Crystal	System	Theory	Remark	Ru 3d5/2 binding energy shift relative to the substrate peak [eV]	Initial-state contribution to the Ru 3d5/2 core-level shift relative to the substrate peak [eV]	Final-state relaxation term in BE(Ru 3d5/2) − BE(substrate Ru 3d5/2) [eV]
bare RuAl(110) surface	surface Ru atom (bonded to 6 Al and 4 Ru, and to C of the adsorbate; 0.1 Å above the adsorbate-free surface's top heavy atom; one of 2 alike) beside reacted tricarbonyl(2,3-dimethylbutadiene)ruthenium (split into C8H10O2Ru (on Al and Ru) and CO (on Ru)), adsorbed at an areal density of 1.00/nm²	r2SCAN ΔSCF on r2SCAN+rVV10 geometries	its lab check passed, but had no case like this; other products may be lower	0.03	0.04	-0.01